[mBEEF] CaMg5Sb4 in P-3m1: formation energy per atom = -0.6 eV/atom
[HSE06 hybrid DFT] Ta8Ir in I4/mmm, tetragonal: formation energy per atom = -0.2 eV/atom